- Sc8PdAu2 [C2/m]: DFT-r2SCAN C44 53.3 GPa, C55 23.6 GPa, C66 49.3 GPa, C15 -6.8 GPa, C25 0.8 GPa, C35 -5.3 GPa